First-principles data

Task: estimate the GGA-PBE result for M'-type YTaO4 (-1% uniaxial strain along [010]).
Answer: maximum first-shell O–neighbour separation r_max 2.000 Å and average lateral strain 0.208 %

Q: What does GGA-PBEsol give for orthorhombic TiSiO4 [Cmmm] (-0.75% biaxial strain in the (001) plane)?
A: The maximum first-shell O–neighbour separation r_max is 1.974 Å and the strain along the (001) plane normal is 0.451 %.